Computed values

r2SCAN on r2SCAN+rVV10 geometries gives one Kr atom in hydrogenated amorphous silicon carbonitride (SiCN:H) with 39% H (modelled as Si36N22C28H54) (remark: not checked against measurements; the glass is a bond-switching model) an energy of solution at the energetically preferred site (w.r.t. the free gas, negative means bound, median of 5 model cells) of -0.01 eV.
r2SCAN on r2SCAN+rVV10 geometries predicts that one HCl molecule in organosilicate glass (SiCOH) with two methyl groups to three Si (modelled as Si27C18O45H54) (remark: not checked against measurements; the glass is a bond-switching model) has an energy of solution at the energetically preferred site (w.r.t. the free gas, negative means bound, median of 5 model cells) of -0.24 eV.